First-principles data

Ca2TiNbO6 [P21/m] | HSE06 | calculated bandgap energy 1.1 eV
Sc3PTe2 [C2/c] | HSE06 | calculated bandgap energy 0.0 eV
Cu2C3N3H3I2 [Cmc21] | HSE06 | calculated bandgap energy 2.2 eV
Sc2TiInC [P4/mmm, tetragonal] | r²SCAN | calculated bandgap energy 0.0 eV
C10H6Cd2O10 [C2/c] | HSE06 | calculated bandgap energy 4.0 eV
Ru2TaIn [Fm-3m, cubic] | r²SCAN | calculated bandgap energy 0.0 eV
Ba5Ca2Nb3O15 [I4/m, tetragonal] | r²SCAN | calculated bandgap energy 0.0 eV
CrP4O12 [C2/c, monoclinic] | r2SCAN+U | calculated bandgap energy 0.2 eV
SrHf7O15 [P-1, triclinic] | HSE06 | calculated bandgap energy 5.9 eV
La3SnO [P-1, triclinic] | HSE06 | calculated bandgap energy 0.0 eV
Hf2V3Ga4 [P21/c] | r²SCAN | calculated bandgap energy 0.0 eV
Ba2Ru3O8 [C2/m, monoclinic] | HSE06 | calculated bandgap energy 1.9 eV
C10H10F2O6 [P-1, triclinic] | HSE06 | calculated bandgap energy 6.1 eV
Fe4NiPd2Pt2 [C2/m, monoclinic] | HSE06 | calculated bandgap energy 0.0 eV
C32H26O2 [P-1] | HSE06 | calculated bandgap energy 2.2 eV
C6H12N2NiO6 [P2_1, monoclinic] | HSE06 | calculated bandgap energy 4.3 eV
BaSc2(SeO3)4 [P-1, triclinic] | HSE06 | calculated bandgap energy 5.6 eV
Gd3CI3 [P2_1/m, monoclinic] | HSE06 | calculated bandgap energy 0.2 eV
AgC4PN4F2 [Pbcm, orthorhombic] | HSE06 | calculated bandgap energy 5.4 eV
Sc2Rh12Si7 [P-3] | r²SCAN | calculated bandgap energy 0.0 eV
2H-silicon carbide | HSE06 | calculated bandgap energy 3.2 eV [expt.: band gap 3.2 eV (2H)]
Cs4PuF10 [I4/m, tetragonal] | r²SCAN | calculated bandgap energy 0.0 eV
BaAgVTe3 [P2_1/m, monoclinic] | HSE06 | calculated bandgap energy 0.5 eV
Ba6Mg23In [Fm-3m, cubic] | r²SCAN | calculated bandgap energy 0.0 eV